Simulation summary

- tetragonal Ag₈Cu₈Hg₈Ge₇MoS₃₂ (I4̄, No. 82): DFT-r2SCAN shear modulus G 21 GPa, modulus of elasticity 57 GPa
- rhombohedral Ca₂Zn₇ (R3̄m, No. 166), (0001) slab: DFT-r2SCAN E_surf 0.9 J/m^2
- monoclinic Cs₂Pb₂Te₃ (C2/c, No. 15): r2SCAN+rVV10 shear modulus G 7 GPa, modulus of elasticity 19 GPa
- cubic Hf₃Ni₃Sb₄ (I4̄3d, No. 220), (1 1 0) slab, no spin: r2SCAN+rVV10 E_surf 1.6 J/m^2
- triclinic La₈YSc₇O₂₄ (P1̄, No. 2): DFT-HSE06 theoretical band gap 5.9 eV
- triclinic InSn₂Ge₄Te₈ (P1̄, No. 2), (1 1 1) slab: learned potential, on a structure that it relaxed and DFT didn't OH adsorption energy from a machine learning potential (structure relaxed with that potential, not DFT) -0.21 eV
- monoclinic CuGa₅Se₈ (C2, No. 5), (2 0 1) slab: DFT-r2SCAN E_surf 0.5 J/m^2
- La12Ni23Rh36Ga (P-6m2): DFT-r2SCAN heat of formation -0.4 eV/atom
- monoclinic Sr₂Mg(PO₄)₂ (P2₁/c, No. 14): DFT-r2SCAN crystallographic density Dx 3.75 g/cm³, energy above the convex hull of competing phases 3 meV per atom, cohesion energy 5.73 eV/atom
- CaGeO₃ wollastonite (P1̄, No. 2): DFT-r2SCAN crystallographic density Dx 3.69 g/cm³, energy above the convex hull of competing phases 12 meV per atom, cohesion energy 5.42 eV/atom; vs experiment: density = 3.75 g/cm³ (wollastonite type)
- orthorhombic Tm₂S₃ (Pnma, No. 62), (1 0 0) slab: r2SCAN+rVV10 E_surf 0.9 J/m^2
- tetragonal MnTa₂O₆ (P4₂/mnm, No. 136): DFT-r2SCAN shear modulus G 90 GPa, modulus of elasticity 233 GPa
- triclinic Pm₁₆MoSe₇O₄₈ (P1̄, No. 2): DFT-r2SCAN mean atomic volume 13 Å3/atom
- monoclinic Zr₄Cu₂In₅ (P2/m, No. 10), (1 0 0) slab: DFT-r2SCAN (remark: on the first side of (100), next to Zr) r2SCAN H₂* dissociation barrier 0.25 eV, H₂ dissociation TS energy (r2SCAN) -0.07 eV
- monoclinic HgCd₂Te₃ (Cc, No. 9): r2SCAN+rVV10 heat of formation -0.4 eV/atom
- KCa7(O2)8 (P1): r2SCAN0 theoretical Eg^dir 2.73 eV, crystallographic density Dx 3.14 g/cm³, energy above the convex hull of competing phases 72 meV per atom